Within OFR2, cubic magnesium silicide is found to have an elastic stiffness coefficient c33 of 126 GPa, an elastic stiffness coefficient c44 of 49.2 GPa and an elastic stiffness coefficient c66 of 49.2 GPa. Experimentally, it has a C44 of 46.4 GPa (300 K).